Computed values

HSE06 hybrid DFT run on AuAlS2 (space group P2/c), (110)-oriented surface, 6.3 Å film finished: CBM depth below vacuum = 3.81 eV
DFT (PBEsol) run on TiNb2Ru3 (space group P4/mmm) finished: C33 = 339.1 GPa, C44 = 79.59 GPa, Voigt-Reuss-Hill Poisson ratio ν_VRH = 0.355, isotropic aggregate V_P = 5.988 km/s, transverse acoustic velocity v_T in polycrystalline form = 2.836 km/s, Debye temperature from elastic constants = 385.2 K
HSE06 hybrid DFT run on SrHf2N3 (space group Immm), neutral Sr vacancy, 30-atom cell finished: average DOS within approximately ±0.4 eV of the Fermi level = 0.189 states/eV per atom
r2SCAN meta-GGA run on Ac2O2BrCl (space group P4mm) finished: low-frequency dielectric constant = 13.3
SevenNet-0 (machine-learned potential) run on Hf2TiSi2 (space group P4/mbm) finished: lowest Γ-point phonon frequency excluding acoustic modes (imaginary reported as negative) = 65.09 cm⁻¹
r2SCAN meta-GGA run on CoPdNi4 (space group P3m1), (11-20)-oriented surface, 6.3 Å film finished: average DOS within approximately ±0.2 eV of the Fermi level = 1.078 states/eV per atom, spin polarization around the Fermi energy = -69.99 %, maximum site-projected spin moment = 2.081 Bohr magnetons
r2SCAN meta-GGA run on Fe7Ga3 (space group C2/m), (110)-oriented surface, 10.5 Å film (remark: doubtful) finished: spin polarization around the Fermi energy = -34.95 %
r2SCAN meta-GGA run on H4MnPO5F (space group P-1) finished: calculated widest DOS gap near the Fermi level E_F = 3.344 eV, calculated HOMO-LUMO gap = 3.344 eV